Calculated properties

crystal	symmetry	system	functional	remark	result
MgNiO2	R-3m, rhombohedral	-	DFT (PBE)	-	maximum site-projected spin moment 1.551 Bohr magnetons
Ba2RuTaO6	P4/mmm, tetragonal	-	HSE06 hybrid DFT	-	maximum site-projected spin moment 0.668 Bohr magnetons
ScBi2FeO6	R3	-0.75% uniaxial strain along [0001]	DFT (PBEsol)	not the ground state	maximum site-projected spin moment 3.682 Bohr magnetons; E(ε) − E(0) 0.251 meV per atom; applied uniaxial stress (σ > 0 for tension) -0.883 GPa
Ba4AlFeNb2O12	Amm2, orthorhombic	-	r2SCAN meta-GGA	-	maximum site-projected spin moment 4.081 Bohr magnetons